Computed values

## HfZrO4 (Pc), Sr on Hf's site next to Sr on Hf's site, polar orthorhombic phase, Hf and Zr in alternate (001) planes, charge -1, spin 1/2, about C1 symmetry, nucleus: O with 1 O at 2.06 Å, 1 Hf at 2.11 Å, 1 Zr at 2.11 Å and 1 Sr at 2.28 Å, with the most spin
HSE06 results
remark: this charge is never the stable one
principal ¹⁷O hyperfine value (smallest in size): 31.6 MHz
principal ¹⁷O hyperfine value (middle in size): 32.6 MHz
principal ¹⁷O hyperfine value (largest in size): -253 MHz
core-polarization part of the isotropic ¹⁷O hyperfine coupling: 81.5 MHz

## ferroelectric orthorhombic hafnium dioxide, Ti substituting for Hf, charge -1, spin 1/2, about C1 symmetry, nucleus: O with 2 Hf at 2.01 to 2.10 Å and 1 Ti at 2.11 Å, 2.11 Å from the atom with the most spin
HSE06 results
remark: the electron may be partly the host's own
principal ¹⁷O hyperfine value (smallest in size): 0.15 MHz
principal ¹⁷O hyperfine value (middle in size): 4.44 MHz
principal ¹⁷O hyperfine value (largest in size): 4.61 MHz
core-polarization part of the isotropic ¹⁷O hyperfine coupling: -0.14 MHz

## α-Al2O3 (R-3c), C on Al's site next to Mg on Al's site, charge -1, spin 1/2, about C1 symmetry, nucleus: O with 1 C at 1.40 Å and 3 Al at 1.93 to 2.23 Å, 1.4 Å from the atom with the most spin
HSE06 results
principal ¹⁷O hyperfine value (smallest in size): -22.8 MHz
principal ¹⁷O hyperfine value (middle in size): -25.6 MHz
principal ¹⁷O hyperfine value (largest in size): -60.6 MHz
core-polarization part of the isotropic ¹⁷O hyperfine coupling: 6.46 MHz

## bixbyite yttrium(III) oxide, Zn substituting for Y, charge +2, spin 3/2, on the Y site with 6 O at a mean 2.28 Å, about C3 symmetry, nucleus: O with 4 Y at 2.24 to 2.35 Å, 2.73 Å from the atom with the most spin, mean of 3 alike
HSE06 results
remark: a lower, rearranged state exists; the ground state is unsure
principal ¹⁷O hyperfine value (smallest in size): 0.85 MHz
principal ¹⁷O hyperfine value (middle in size): 0.94 MHz
principal ¹⁷O hyperfine value (largest in size): -12.7 MHz
core-polarization part of the isotropic ¹⁷O hyperfine coupling: 3.84 MHz